Computed values

When magnesium monoxide (R-3m, #166) is calculated with rigid-ion Morse (force field), the energy relative to the rock-salt phase is 54.15 meV/atom. When zinc-blende burnt lime is calculated with OFR2, the energy relative to the rock-salt phase is 249.6 meV/atom. We ran DFT (r2SCAN) on strontium monoxide (P63/mmc, #194) (started as wurtzite) and found that its energy relative to the rock-salt phase is 86.31 meV/atom. We ran RPA@r2SCAN on CsCl-type strontium monotelluride and found that its energy relative to the rock-salt phase is 253.2 meV/atom. We ran DFT (r2SCAN) on B8 baria (started as P63/mmc) and found that its energy relative to the rock-salt phase is 15.06 meV/atom. We ran HSEsol on titanium(III) nitride (P63/mmc, #194) (started as wurtzite) (remark: doubtful: it includes the strain energy of another functional's geometry) and found that its energy relative to the rock-salt phase is 157.7 meV/atom. When rubidium chloride (P63/mmc, #194) is calculated with DFT (LDA), the energy relative to the rock-salt phase is 20.64 meV/atom. When stannous telluride (P63/mmc, #194) is calculated with DFT (LDA), the energy relative to the rock-salt phase is 193.0 meV/atom.